Task: estimate the PBE result for Pb2I3Cl (#146).
Answer: crystal density 3.61 g/cm3, decomposition energy ΔE_d (compound minus competing phases) 20 meV atom⁻¹ and atomization energy per atom 2.66 eV atom⁻¹

Task: estimate the r2SCAN+rVV10 result for Rb2KAg2Cl5 (#71).
Answer: ΔH_f -1.6 eV atom⁻¹

Q: What does r2SCAN+rVV10 give for SrHgO2 (R-3m)?
A: The crystal density is 6.70 g/cm3.

Task: estimate the r2SCAN+rVV10 result for LiSrBr3 (#62).
Answer: crystal density 4.18 g/cm3 and atomization energy per atom 3.76 eV atom⁻¹

Q: What does PBE give for Sr2PdTl (Fm-3m)?
A: The ΔH_f is -0.4 eV atom⁻¹.

Q: What does r2SCANh give for ramsdellite TiO2?
A: The calculated electronic band gap is 3.8 eV.
When TiO2 (anatase, I41/amd) is measured, the band gap is 3.2 eV (bulk).

Q: What does r2SCAN+rVV10 give for AgPbOBr (#129)?
A: The crystal density is 6.46 g/cm3, the decomposition energy ΔE_d (compound minus competing phases) is 85 meV atom⁻¹ and the atomization energy per atom is 3.43 eV atom⁻¹.

Q: What does r2SCAN give for CaBe5N4 (I-4)?
A: The magnetic moment is 0.0 μB/atom.

Task: estimate the r2SCAN result for double perovskite La2MgIrO6.
Answer: ΔH_f -2.8 eV atom⁻¹

Task: estimate the r2SCAN result for KEuFe4As4 (P4/mmm).
Answer: crystal density 5.85 g/cm3, atomization energy per atom 3.82 eV atom⁻¹ and DOS(E_F) 0.72 per eV per atom

Q: What does r2SCAN+U give for SrMnF6 (Fm-3m)?
A: The crystal density is 2.85 g/cm3 and the decomposition energy ΔE_d (compound minus competing phases) is 48 meV atom⁻¹.
Measurements on SrMnF6 (BaGeF6 type, R-3m) find a density of 4.43 g/cm³ (powder, X-ray density).

Task: estimate the r2SCAN+rVV10 result for CsAgF2 (P4/nmm).
Answer: magnetic moment 0.0 μB/atom

Task: estimate the r2SCAN result for CeYAs (#139).
Answer: maximum atomic magnetic moment μ_max 0.77 μB, spontaneous magnetization 0.00 T, abs(P(E_F)) 0.0 % and energy gain of the FM state over the most stable alternative spin configuration -7 meV per magnetic atom

Q: What does PBEsol, from the elastic constants give for Ag2HgBr4 (#65)?
A: The longitudinal elastic wave velocity of the polycrystalline aggregate is 2.62 km/s, the transverse elastic wave velocity v_t of the polycrystalline material is 1.20 km/s and the elastic Debye temperature is 136 K.

Task: estimate the HSE06 result for LiSbO3 (R-3).
Answer: calculated minimum direct energy gap 5.23 eV, crystal density 5.13 g/cm3 and decomposition energy ΔE_d (compound minus competing phases) 25 meV atom⁻¹

Q: What does PBE give for Zr5Si3B (#193)?
A: The magnetic moment is 0.0 μB/atom.

Q: What does r2SCAN give for CaAuSi (#187) (nonmagnetic calculation)?
A: The average volume per atom is 22 A^3/atom.

Q: What does r2SCAN+U give for ordered inverse spinel Mg2VO4 (#91)?
A: The ΔH_f is -2.8 eV atom⁻¹.

Task: estimate the r2SCAN result for YMnCo4 (#187).
Answer: average volume per atom 14 A^3/atom

Q: What does r2SCAN give for MoAl5B2C2 (#156)?
A: The magnetic moment is 0.0 μB/atom.

Q: What does r2SCAN give for Li7ZrN2 (#164)?
A: The calculated electronic band gap is 0.0 eV.

Task: estimate the r2SCAN+U result for NiCo2O2(BO3) (#55).
Answer: maximum atomic magnetic moment μ_max 2.54 μB, spontaneous magnetization 0.43 T and energy gain of the FM state over the most stable alternative spin configuration -13 meV per magnetic atom

Task: estimate the r2SCAN+rVV10 result for CuFeBr4 (#112).
Answer: ΔH_f -0.6 eV atom⁻¹

Task: estimate the r2SCAN+rVV10 result for U2O3Cl4 (C2/m).
Answer: modulus of elasticity in shear 19 GPa and Young's modulus 49 GPa

Q: What does r2SCAN give for the (100) surface of Nb3Au (Pm-3n)?
A: The γ_surf is 2.3 J/m².

Q: What does r2SCAN give for Gd3Ni3Bi4 (I-43d) (remark: the magnetic order is undecided)?
A: The magnetic moment is 0.7 μB/atom.

Q: What does the Bethe-Salpeter equation (on r2SCAN's bands) give for Cs2ZnBrCl3 (Pnma)?
A: The lowest singlet exciton binding energy from the Bethe–Salpeter equation is 1.067 eV, the energy offset ΔE of the lowest optically bright exciton from the lowest singlet state is 0.000 meV, the energy spacing from the lowest singlet exciton (S_1) to the first nondark one is 0.000 meV, the total oscillator strength of the lowest bright exciton is 1.00 per nm³, the oscillator strength f of the lowest-energy bright exciton, maximized over light polarization is 3.0 per nm³ and the singlet–triplet exchange splitting of the lowest exciton is 387.5 meV.

Task: estimate the r2SCAN result for CaFe2O2S2 (P21/c).
Answer: ΔH_f -1.6 eV atom⁻¹

Q: What does r2SCAN give for KBa2Tl (Fm-3m)?
A: The average volume per atom is 44 A^3/atom.

Task: estimate the PBE result for Pt5Ga2Si (Pbam).
Answer: crystal density 15.56 g/cm3, decomposition energy ΔE_d (compound minus competing phases) 75 meV atom⁻¹, atomization energy per atom 5.25 eV atom⁻¹ and DOS(E_F) 0.38 per eV per atom

Q: What does r2SCAN give for Pb2MgTeO6 (#146)?
A: The crystal density is 8.57 g/cm3, the decomposition energy ΔE_d (compound minus competing phases) is 2 meV atom⁻¹ and the atomization energy per atom is 4.28 eV atom⁻¹.

Task: estimate the r2SCAN result for BeGeP2 (I-42d).
Answer: electronic dielectric permittivity ε_el (r2SCAN meta-GGA) 9.57